[r²SCAN+rVV10] Al₂O₃ with an amorphous structure, reaction Al-O + HCl → Al-Cl + H-O of one molecule with one Al-O bond, product, from one representative scissile bond (1.77 Å) with the attacked Al centre bound to 5 O and the leaving-group O bound to 3 Al at 130° and 134° to the scissile bond (remark: a learned potential made the glass; other bonds change too; the molecule falls apart with no barrier; the attacked bond doesn't fully break): Bader charge of the attacked Al = 2.50 e, Bader charge of the leaving O = -1.51 e, Bader charge of the molecule's Cl = -0.86 e, Bader charge of the transferred H = 0.65 e
[r²SCAN+rVV10] AlN with an amorphous structure, reaction Al-N + H2 → Al-H + H-N of one molecule with one Al-N bond, at one 2.04 Å bond picked for a low transition state, with the attacked Al bonded to 4 N, and the leaving N to 4 Al at angles of 87°, 114° and 116° to the bond, before the molecule comes (remark: a learned potential made the glass): Bader charge of the attacked Al = 2.39 e, Bader charge of the leaving N = -2.38 e